Calculated properties

Calculations on an As-on-Te substitution in hexagonal indium monotelluride (space group #194) (6.25% As) with PBE+D4 (remark: doubtful: the moment doesn't fit the electron count, so bands are partly filled on this k-mesh) yield a calculated E$_{gap}$ (HOMO-LUMO) of 0.000 eV. With rev-vdW-DF2, we obtain for As substituting for S (4-fold site) in a sheet of SrBiS2F (12.5% As) a calculated E$_{gap}$ (HOMO-LUMO) of 0.000 eV.